Calculated properties

[r²SCAN+D3(BJ)] C2H6N10S2 (P-1, #2): calculated band gap Eg = 2.44 eV